We ran HSE06 on B on Si's site next to Sc on Si's site in 4H-SiC in P63mc (4H polytype, charge -1, spin 1/2, on the hexagonal site of Si and the quasi-cubic site of Si, about Cs symmetry, nucleus: C with 1 B at 1.74 Å and 3 Si at 1.89 Å, 2.71 Å from the atom with the most spin, mean of 2 alike) and found that its principal ¹³C hyperfine value (smallest in size) is 11.7 MHz, its principal ¹³C hyperfine value (middle in size) is 11.9 MHz, its principal ¹³C hyperfine value (largest in size) is 20.4 MHz and its core-polarization part of the isotropic ¹³C hyperfine coupling is -2.57 MHz.